beta-trisilicon tetranitride, Hf dopant on a Si site, neutral, defect concentration 1 × 10²⁰ cm⁻³ / PBEsol (partly with r²SCAN force constants) + T-matrix and Boltzmann transport (remark: the same calculation in r2SCAN missed its lab check; this method makes the pure crystal's conductivity far too high) / mean phonon-defect scattering rate (2 THz) 28 ns⁻¹ / mean phonon-defect scattering rate (3 THz) 510 ns⁻¹ / mean phonon-defect scattering rate (4 THz) 350 ns⁻¹ / mean phonon-defect scattering rate (6 THz) 120 ns⁻¹ / mean phonon-defect scattering rate (8 THz) 150 ns⁻¹ / mean phonon-defect scattering rate (12 THz) 110 ns⁻¹